First-principles data

formula; symmetry; system; theory; remark; result
Sr2IrCdIn; Cm; -; HSE06; -; "density of states N(E) averaged over approximately EF ± 0.4 eV 0.516 states/eV per atom; excess enthalpy over a mechanical mixture of C2/m Sr2IrCd2 and C2/m Sr2IrIn2 5.784 meV/atom"
TaVPd6; P4/mmm; molybdenum replacing vanadium, site fraction 1/4; SOGGA; -; "density of states N(E) averaged over approximately EF ± 0.4 eV 0.774 states/eV per atom; net μ_spin per cell 9.869 μ_B; largest single-site spin moment (m_max) 2.003 μ_B"
Ca3Ag4Al7; P-1; neutral silver vacancy (6-fold site), 28-atom supercell; LDA; -; density of states N(E) averaged over approximately EF ± 0.4 eV 0.402 states/eV per atom
FeSi; Pm-3m; -; OFR2; doubtful: the average over energy may be far from the value at the Fermi level itself, and can even change the other way; density of states N(E) averaged over approximately EF ± 0.4 eV 0.491 states/eV per atom
SrPd2InSi; P4/nmm; -; HSE06; -; density of states N(E) averaged over approximately EF ± 0.4 eV 0.438 states/eV per atom
Y4BiAsTe2; P2/m; neutral bismuth vacancy, 32-atom supercell; LDA; -; density of states N(E) averaged over approximately EF ± 0.4 eV 0.478 states/eV per atom
Ba2MoCrO6; Fm-3m; -; GAM; doubtful; "density of states N(E) averaged over approximately EF ± 0.4 eV 0.320 states/eV per atom; spin polarisation in the vicinity of the Fermi level -61.49 %; largest single-site spin moment (m_max) 2.752 μ_B"
Cr3Si; Pm-3n; Fe substituting for Si, 12.5% Fe; LDA; -; "density of states N(E) averaged over approximately EF ± 0.4 eV 0.765 states/eV per atom; spin polarisation in the vicinity of the Fermi level -3.35 %; net μ_spin per cell 1.889 μ_B; largest single-site spin moment (m_max) 1.407 μ_B"